DFT results

r²SCAN+rVV10//rev-vdW-DF2 predicts that the reaction Mo(acac)2* + H* → Mo(acac)* + Hacac* on Mo(321) (Hacac: acetylacetone (enol), acac: acetylacetonate) (remark: this method puts whole depositions too far uphill) has a reaction energy at infinite separation of the adsorbed species of 0.45 eV.

RPBE//rev-vdW-DF2 predicts that the reaction Ru(Me-amd)2(CO)2* + O* → Ru(Me-amd)2(CO)* + CO2* on Ru(0001) (Me-amd: N,N'-dimethylacetamidinate) (remark: this method puts whole depositions too far uphill) has a reaction energy at infinite separation of the adsorbed species of 0.59 eV.